| crystal | symmetry | theory | result |
|---|---|---|---|
| Ag2MnCO2F5 | P-1 | r2SCANh | largest atomic moment 3.25 μB; magnetisation 0.00 T; lead of parallel spins over the best other order -31 meV per magnetic atom |
| IrMoO6 (iridium molybdenum oxide) | Pn-3 | r2SCAN+U | largest atomic moment 0.55 μB; magnetisation 0.00 T; size of the spin polarisation at Fermi level 0.00 %; lead of parallel spins over the best other order -65 meV per magnetic atom |